[PBEsol] rhombohedral LaBiSc2O6 in R3, No. 146: conduction-band effective mass = 0.68 m₀
[r²SCAN+D3(BJ)-ATM] monoclinic K2PdO3 in C2/m, No. 12: lowest zone-center optical phonon frequency (negative if imaginary) = 56.47 cm-1
[PBEsol] monoclinic YBiO4 in P2/c, No. 13: orientationally averaged effective hole mass (harmonic average) = 2.199 m₀, shear modulus (VRH average) = 45.99 GPa, aggregate Young's modulus Y (VRH) = 123.6 GPa, VRH Poisson's ratio = 0.344, longitudinal sound velocity vl (polycrystalline) = 5.014 km/s, vt (polycrystal) = 2.444 km/s
[PBEsol] triclinic RbPCl3F in P1, No. 1, on the lattice of RbAsCl3F (remark: without LO-TO splitting): highest phonon wavenumber at q = 0 (without LO–TO splitting) = 765 cm-1
[BLYP] cubic ZrRu2Si in Fm-3m, No. 225, -3% uniaxial strain along [001], other dimensions held: strain energy per atom = 16.12 meV atom⁻¹, axial stress under uniaxial loading (tensile positive) = -11.29 GPa
[HSE06] monoclinic YVCu2Te4 in P2/m, No. 10: volume = 27 Å³ per atom
[r²SCAN] orthorhombic CaCdHgF6 in Imm2, No. 44: static dielectric constant = 9
[SevenNet-0 (machine-learned potential)] monoclinic Nb2Ta3 in C2/m, No. 12: heat of formation = 0.0 eV atom⁻¹